{"compound": "Pt3Ag", "space_group": "I4/mmm", "system": "Pb substitutional on Ag, Pb doping level: 20%", "method": "r²SCAN", "cell parameter a [Å]": 4.001, "cell parameter along the c axis [Å]": 7.972, "average distance from the dopant site to its 12 nearest neighbors [Å]": 2.851, "volume change per atom [%]": 1.977}
{"compound": "YHBr2", "space_group": "R3m", "system": "neutral native H interstitial, supercell of 28 atoms", "method": "r2SCAN+D3(BJ)", "greatest distance moved by any host atom [Å]": 0.373}
{"compound": "In5AlSb6", "space_group": "P3m1", "system": "As substitutional on Sb (site 4 of 6), 1/18 substitution", "method": "DFT-LDA", "remark": "doubtful: it includes the strain energy of another functional's geometry", "ΔE_sub [eV]": -0.07}
{"compound": "Cr5B6", "space_group": "Cmmm", "method": "GGA-PBEsol", "cell parameter a [Å]": 2.912, "b [Å]": 20.70, "cell parameter along the c axis [Å]": 2.884}
{"compound": "CuAuAg3", "space_group": "C2/c", "method": "MACE-MPA-0 (machine-learned potential)", "heat of formation [eV atom⁻¹]": 0.02}
{"compound": "Fe3C", "space_group": "P6322", "method": "r²SCAN", "D(E) averaged from about 0.4 eV below to about 0.4 eV above E_F [states/eV per atom]": 0.641, "spin polarisation of the electronic states near the Fermi level [%]": -51.07, "maximum local spin moment [Bohr magnetons]": 2.410}
{"compound": "Sc5Se4S", "space_group": "Immm", "system": "(010) slab, 5.3 Å thick film", "method": "GGA-PBEsol", "E_vac − E_F [eV]": 3.42}
{"compound": "PbTl2OsO6", "space_group": "R-3", "system": "Zn substitutional on Tl, 1/6 substitution", "method": "vdW-DF2", "ΔE_sub [eV]": -0.10}
{"compound": "Nb4InB2P", "space_group": "P-6m2", "method": "GGA-PBEsol", "heat of formation [eV atom⁻¹]": -0.68}
{"compound": "Nb8Al", "space_group": "Fmmm", "system": "neutral Nb vacancy defect (next to 1 Al and 13 Nb), 36-site supercell, μ_Al at the Al-rich limit", "method": "r2SCAN+SOC", "remark": "doubtful: it includes the strain energy of another functional's geometry", "formation energy [eV]": 2.87}
{"compound": "Cr4Ru8BeSn3", "space_group": "Pm-3m", "method": "r²SCAN", "remark": "not the ground state", "magnetic moment [μB/atom]": 0.46}
{"compound": "Ru2Si", "space_group": "C2/m", "system": "neutral Ru vacancy (12-fold site), 36-atom cell, Si-rich", "method": "GGA-PBEsol", "formation energy [eV]": 2.00}